First-principles data

[DFT-HSE06] RbKCu2H4 (space group F-43m) (remark: doubtful: the cell's symmetry or starting geometry may have kept it from a lower structure): bulk modulus = 37 GPa
[RS-DDH] tetragonal MoOBr4 (space group I4), neutral Br vacancy (V_Br), simulation box of 30 atoms: computed widest gap near the Fermi level = 0.703 eV, computed gap between filled and empty levels = 0.000 eV, net spin moment of the cell = 1 μB, largest spin moment on one atom = 0.330 μB
[DFT-PBEsol] tetragonal TaCo3 (space group I4/mmm), substitutional W impurity at the Ta site (W_Ta), on 1 of 8 sublattice sites: substitution energy = 0.44 eV
[DFT-PBEsol] hexagonal La3RhAl3Ge2(10-10) slab (space group P-62m), 12.5 Å thick layer: work function = 2.71 eV